Q: What does rev-vdW-DF2 give for rhenium nitride tetrachloride [I4, No. 79]?
A: The energy of formation is -0.58 eV per atom.

Q: What does r2SCAN+rVV10 give for Ba1 Sn1 Te2 [R-3m, No. 166]?
A: The energy of formation is -1.13 eV per atom.

Q: What does r2SCAN+rVV10 give for Bi1 Cs1 Na2 [Pmmn, No. 59]?
A: The energy of formation is -0.51 eV per atom.

Task: estimate the r2SCAN+rVV10 result for Ti<sub>2</sub>O<sub>3</sub>(OH)<sub>2</sub>·2H<sub>2</sub>O [C2/m, No. 12].
Answer: energy of formation -1.95 eV per atom

Task: estimate the r²SCAN result for Cu3 Si1 Sr1 [P4/nmm, No. 129].
Answer: energy of formation -0.20 eV per atom

Task: estimate the r2SCAN+rVV10 result for Au2 O7 Se2 [Pba2, No. 32].
Answer: energy of formation -0.51 eV per atom

Q: What does vdW-DF3-opt2 give for S4 Sc1 Ta1 [P2/m, No. 10]?
A: The energy of formation is -1.41 eV per atom.

Q: What does r²SCAN give for antimony trisulfide [R-3m, No. 166]?
A: The energy of formation is -0.22 eV per atom.
As measured, Sb2S3 (amorphous) has a formation enthalpy of -35.2 kcal/mol, or -0.305 eV/atom (298 K, orange form).

Q: What does PBEsol give for Ca1 Ra1 Sb1 [I4/mmm, No. 139]?
A: The energy of formation is -0.88 eV per atom.

Q: What does r²SCAN give for B1 Ir3 Ru1 [P3m1, No. 156]?
A: The energy of formation is -0.10 eV per atom.

Task: estimate the r²SCAN result for Cl6 Cr1 Cs2 [I4/mmm, No. 139].
Answer: energy of formation -1.75 eV per atom

Q: What does r2SCAN+rVV10 give for SrGa2I4 [C2/m]?
A: The energy of formation is -0.99 eV per atom.